First-principles data

With r2SCAN meta-GGA, we obtain for double perovskite Ba2GdNbO6 (I4/m) an in-plane (ab) hole effective mass of 1.9 mₑ and a c-axis hole effective mass of 1.2 mₑ.

Calculations on C7H11O15S2Sc3 (P-1) with r2SCAN+rVV10 yield a mh* (10° from b) of 24 mₑ.